Computed values

Q: What does GGA-PBE give for zinc-blende GaP in F-43m?
A: The ν$_H$ is 0.227, the empirically estimated Vickers hardness is 7.732 GPa, the longitudinal wave speed c$_L$ in a polycrystal is 6.008 km/s, the transverse acoustic velocity v$_T$ in polycrystalline form is 3.572 km/s and the θ$_D$ from the mean sound velocity is 427.9 K.
In experiments on it, the Poisson's ratio is 0.305 (298 K), the Knoop hardness is 964 kgf/mm² (zincblende), the longitudinal speed of sound is 6.32 km/s (298 K), the transverse speed of sound is 3.75 km/s and the Debye temperature is 456 K (zincblende).

Task: estimate the r2SCAN meta-GGA result for monoclinic Pb$_2$SiSe$_4$ in P2$_1$/c (+0.75% biaxial strain parallel to (001)).
Answer: electron effective mass 0.43 m0

Q: What does GFN1-xTB (tight binding) give for monoclinic Al$_3$Ga$_3$P$_2$As$_4$ in Cm?
A: The shear modulus (VRH average) is 32.29 GPa, the Young's modulus (Voigt–Reuss–Hill average) is 82.87 GPa, the ν$_H$ is 0.283, the empirically estimated Vickers hardness is 4.875 GPa, the longitudinal wave speed c$_L$ in a polycrystal is 5.151 km/s and the transverse acoustic velocity v$_T$ in polycrystalline form is 2.832 km/s.

Q: What does SevenNet-l3i5 (machine-learned potential) give for tetragonal BaPbAl$_4$Te$_8$ in P422 (+3% biaxial strain parallel to (001), zero out-of-plane strain)?
A: The total energy per atom referenced to zero strain is 9.828 meV atom⁻¹ and the ⟨σ$_∥$⟩ (tension positive) is 1.385 GPa.

Q: What does RPBE give for monoclinic PbSi$_2$CGe$_2$ in Cm (remark: doubtful: it includes the strain energy of another functional's geometry)?
A: The heat of formation is 0.36 eV atom⁻¹.

Task: estimate the GGA-PBE result for orthorhombic TiO$_2$ in Pnma (-4.5% biaxial strain parallel to (001)).
Answer: calculated smallest direct gap 3.051 eV
In the lab, unstrained TiO2 (anatase, I41/amd) shows a smallest direct gap of 3.5 eV.

Task: estimate the GGA-PBE result for tetragonal Sr$_3$FeWO$_7$ in I4mm (shear strain of +3.6% between the [001] and [110] directions).
Answer: magnetic moment 0.32 μB/atom

Task: estimate the GGA-PBEsol result for rhombohedral ScLaBiFeO$_6$ in R3 (+1.6% biaxial strain parallel to (0001)) (remark: doubtful).
Answer: electron effective mass 4.38 m0

Q: What does PET-MAD-S 1.6+D3(BJ) (machine-learned potential) give for tetragonal SrPbTi$_2$O$_6$ in I4mm (uniaxial strain ε = -0.75% along [100])?
A: The average volume per atom is 12.1 Å3/atom.

Q: What does GGA-PBE give for cubic AgPb$_3$ in Pm$\bar{3}$m?
A: The density of states within about 0.2 eV of the Fermi energy is 0.583 states/eV per atom, the shear modulus (VRH average) is 9.81 GPa, the Young's modulus (Voigt–Reuss–Hill average) is 27.43 GPa, the elastic stiffness coefficient c$_{11}$ is 52.47 GPa, the elastic stiffness coefficient c$_{12}$ is 40.62 GPa and the elastic stiffness coefficient c$_{44}$ is 13.76 GPa.

Q: What does GW (G₀W₀@PBE) give for trigonal InAlSb$_2$ in P3m1 (uniaxial strain ε = +1% along [11$\bar{2}$0])?
A: The calculated E$_{gap}$ is 0.86 eV.

Q: What does GGA-PBEsol give for orthorhombic MnFeRuNi$_5$ in Pmm2?
A: The density of states within about 0.2 eV of the Fermi energy is 1.065 states/eV per atom, the degree of spin polarisation around E$_F$ is 2.76 % and the largest local spin magnetic moment μ$_{spin}$ is 2.732 μB.